DFT results

## intermetallic CdYZn4 [P6/mmm, hexagonal]
DFT (PBEsol) results
remark: without LO-TO splitting
maximum zone-center phonon frequency (no LO-TO splitting): 202 1/cm

## barium magnesium sulfide Ba2MgS3 [P-3m1, trigonal]
DFT (r2SCAN) results
remark: without LO-TO splitting
maximum zone-center phonon frequency (no LO-TO splitting): 295 1/cm

## Pb2BiNbO6 [R3]
rVV10 results
remark: without LO-TO splitting
maximum zone-center phonon frequency (no LO-TO splitting): 656 1/cm

## cadmium mercury manganese telluride CdHgMn2Te4 [P3m1, trigonal]
DFT (r2SCAN) results
remark: not the ground state; without LO-TO splitting
maximum zone-center phonon frequency (no LO-TO splitting): 190 1/cm

## Y3Zn2CdIn6 [C2/m], +2% uniaxial strain along [010]
DFT (PBEsol) results
remark: without LO-TO splitting
maximum zone-center phonon frequency (no LO-TO splitting): 189 1/cm

## titanium nickel phosphide TiNi5P [P4/mmm, tetragonal]
HISS results
remark: without LO-TO splitting
maximum zone-center phonon frequency (no LO-TO splitting): 396 1/cm

## intermetallic ScZrCoZn [P4mm, tetragonal], +4.5% shear strain between [001] and [100]
DFT (r2SCAN) results
remark: without LO-TO splitting
maximum zone-center phonon frequency (no LO-TO splitting): 248 1/cm

## Cu5Sb [C2/m]
DFT (PBEsol) results
remark: without LO-TO splitting
maximum zone-center phonon frequency (no LO-TO splitting): 228 1/cm

## ruthenium silicide Ru2Si [Fm-3m, cubic]
DFT (LDA) results
remark: without LO-TO splitting
maximum zone-center phonon frequency (no LO-TO splitting): 412 1/cm

## copper indium gallium sulfide Cu2InGaS4 [I-4, tetragonal]
DFT (PBEsol) results
remark: without LO-TO splitting
maximum zone-center phonon frequency (no LO-TO splitting): 402 1/cm

## Cs2Na2ZrS3Se [P1, triclinic], on the lattice of Cs2Ag2ZrS3Se
DFT (PBEsol) results
remark: without LO-TO splitting
maximum zone-center phonon frequency (no LO-TO splitting): 399 1/cm

## rhombohedral alite (tricalcium silicate)
PET-OMAD-S+D3(BJ) (machine-learned potential) results
remark: without LO-TO splitting
maximum zone-center phonon frequency (no LO-TO splitting): 958 1/cm

## MgGeS2 [P63mc, hexagonal]
r²SCAN+rVV10 results
remark: without LO-TO splitting
maximum zone-center phonon frequency (no LO-TO splitting): 391 1/cm

## sodium gold oxide Na3AuO [Pm-3m, cubic], +1% biaxial strain in the (001) plane
DFT (PBEsol) results
remark: without LO-TO splitting
maximum zone-center phonon frequency (no LO-TO splitting): 382 1/cm

## Cu7Si [Fm-3m]
DFT (r2SCAN) results
remark: without LO-TO splitting
maximum zone-center phonon frequency (no LO-TO splitting): 286 1/cm

## Cd3Mg2S4Se [R3m, rhombohedral]
DFT (r2SCAN) results
remark: without LO-TO splitting
maximum zone-center phonon frequency (no LO-TO splitting): 374 1/cm